DFT results

Task: estimate the DFT (r2SCAN) result for m-HfO2 (031) twin boundary.
Answer: d_min(Hf-Hf) 2.93 Å, min. Hf–O distance, d_min 1.98 Å and d_min(O-O) 2.35 Å

Task: estimate the r2SCAN+rVV10 result for the etch step (*Si)2(*SiF)SiF + HF(g) → (*Si)(*SiF)SiF2 + *SiH (HF breaking the Si-Si back bond; doped with P; P in place of a subsurface Si, two bonds from the site) on (2×1)-reconstructed Si(100) surface with each dimer atom capped by a single F (in-plane cell area of 1.18 nm²) (remark: a state is metallic, and so sensitive to the k-mesh).
Answer: Si-F distance at the transition state (a bond that the reaction forms) 1.89 Å, Si-H distance at the transition state (a bond that the reaction forms) 1.89 Å, scissile F–H bond length in the transition structure 1.09 Å, TS bond distance of the Si–Si bond cleaved in the reaction 2.72 Å and lower-bound value of the transition structure's imaginary frequency 622 cm^-1

Q: What does DFT-PBEsol give for perovskite CaTiO3 with 1 Sc for Ti and 1 Nb for Ti in 8 formula units (lowest arrangement found, stress-free, space group P1, pseudocubic axes a ≤ b ≤ c, single domain at 0 K and fixed strain) (remark: the same calculation in r2SCAN+rVV10 missed its lab check; the cell is polar, so this may be a frozen ferroelectric's response; r2SCAN+rVV10 overestimates undoped CaTiO3's permittivity)?
A: The smallest principal value of the zero-frequency dielectric tensor is 102, the middle principal value of the diagonalised static permittivity tensor is 215 and the highest principal value of the static permittivity tensor is 319.

Task: estimate the r2SCAN+rVV10 result for single Pd atom on free-standing monolayer 1H-MoS2 with a V_MoS3 vacancy complex (one Mo and three neighbouring S, cut from the upper face) (initial adsorption site, atom arriving from below) (remark: this method missed its lab check).
Answer: signed height from the midplane of the layer, positive above -1.44 Å

Task: estimate the PBEsol on r2SCAN geometries result for vacancy-mediated tungsten diffusion in Mo2C in Pbcn, no. 60 (substituting for Mo, with an Mo vacancy partner, cell setting a < c < b) (remark: not checked against measurements).
Answer: Eb(solute–vacancy), with Eb > 0 for attraction 0.05 eV

Q: What does r2SCAN-D4/SMD//B3LYP-D4 with no outer waters give for the aqueous conversion of [ScF5(H2O)]²⁻ (octahedral, singlet) to [ScF5]²⁻ (trigonal bipyramidal, singlet) (water in the balanced reaction taken as liquid) (remark: not checked against measurements)?
A: The standard Gibbs free energy change at 25 °C is 2.4 kJ mol⁻¹.

Task: estimate the DD-RSH-CAM result for interstitial aluminum (Al_i) in beta-Si3N4 in P63/m, no. 176 (remark: a lower state may be missing; a charge may not be stable; this method missed its lab check).
Answer: trap level Et − Ev (+2/+3) 2.11 eV, trap depth Ec − Et (+2/+3) 4.77 eV, trap level Et − Ev (+1/+2) 2.22 eV and trap depth Ec − Et (+1/+2) 4.66 eV

Task: estimate the r2SCAN+rVV10 result for a gain peak (mostly the C-H stretch of CH3 bonded to N; the 3rd highest in wavenumber of 4 such) in the infrared difference spectrum (after less before, reacting groups only, field normal to the surface, 20 cm-1 line width) of the step Hf(NMe2)4 → Hf(NMe2)3* + NMe2* on Ru(0001) with no preadsorbed species (simulation cell of 1.0 nm²) (remark: such values missed their lab check in r2SCAN+rVV10; the product may have lower forms).
Answer: band position (harmonic approximation) 2832 cm^-1

Q: What does scalar-relativistic r2SCAN give for the Lu + Hf system (two neutral atoms in free space) (lowest-lying state found, unrestricted orbitals)?
A: The S² expectation value at an internuclear distance of 0.4 Å is 0.99, the S² expectation value at an internuclear distance of 0.45 Å is 1.76, the S² expectation value at an internuclear distance of 0.5 Å is 0.76, the S² expectation value at an internuclear distance of 0.6 Å is 0.76, the S² expectation value at an internuclear distance of 0.7 Å is 0.75 and the S² expectation value at an internuclear distance of 0.8 Å is 3.76.

Task: estimate the HSE06 ΔSCF result for an N atom (bonded to 1 H at 1.02 Å and 2 Si at 1.74 to 1.75 Å; 4.6 Å into the amorphous Si2N2O from the interface) in a stack of Si2N2O-covered Si(001) (remark: atoms' shifts narrowly missed their lab check; one small model of the interface).
Answer: N 1s binding energy shift relative to the average inside the amorphous Si2N2O 0.60 eV

Task: estimate the B3LYP-D4/C-PCM result for the first transition state in the aqueous cleavage of the In-N bond of InCl2(H2O)-NH2 (a cluster model of InN) by H3PO4 (3 further explicit waters, etchant at 1 mol/L, a path on which the metal first binds the new group; at this point: In-O forms).
Answer: In–N distance to the leaving group 2.209 Å, imaginary frequency magnitude 66 cm^-1, indium–oxygen separation along the forming bond 3.250 Å and angle between the incoming and leaving groups at the reaction center 59 deg

Q: What does r2SCAN+rVV10 give for the band of the C-C stretch of CH bonded to two C and Hf (the higher in wavenumber of 2 such; 2 modes per cell) at the reacting site before the step O-Hf(C5H5)(NMe2)2* → O-HfH(C5H5)(NMe2)* + MeN=CH2 (earlier: HfCp(NMe2)3 binds at O-H and loses NMe2 as HNMe2) on α-cristobalite SiO2(101) with 4.9 single silanols per nm² (1.6 nm² cell) (remark: such values missed their lab check in r2SCAN+rVV10)?
A: The intensity-weighted mean harmonic frequency is 1394 cm^-1 and the harmonic frequency with H replaced by D is 1365 cm^-1.